DFT results

Q: What does r2SCAN meta-GGA give for an H atom (neighbours Ga at 1.62 Å (which has 4 O), In at 2.07 Å (6 O); nearest O at 2.35 and 2.58 Å) at an O vacancy with one H 3.4 Å away (charge 0; as H on metal; the missing O was bonded to 2 In and 2 Ga; the metals nearest to the vacant site are In at 2.2 Å, In at 2.3 Å, Zn at 2.4 Å, In at 2.7 Å and Ga at 3.2 Å) in a-InGaZnO (In:Ga:Zn = 2:3:1) (remark: a learned potential made the glass; this form is never the stable one in HSE06)?
A: The s contribution to the local spin moment in the PAW sphere is 0.001 electrons.

Q: What does HSE06 on r2SCAN geometries give for a Ga atom (neighbours O at 1.84, 1.85 and 1.85 Å; H at 1.67 Å; nearest metal Zn at 2.86 Å; 1.67 Å from the defect) at an O vacancy holding one H (charge 0; as H on metal; the missing O was bonded to 2 Ga and 1 Zn; nearest metals Ga at 2.1 Å, Ga at 2.5 Å, Zn at 2.7 Å, Ga at 3.4 Å and In at 3.4 Å) in a-InGaZnO4 (low density, 5.24 g/cc) (remark: a learned potential made the glass; this form is never the stable one in HSE06)?
A: The s contribution to the local spin moment in the PAW sphere is 0.016 electrons, the p contribution to the atom's net spin in its projector augmented-wave (PAW) sphere is 0.023 electrons and the l = 2 spin population in the atom's PAW augmentation sphere is 0.004 electrons.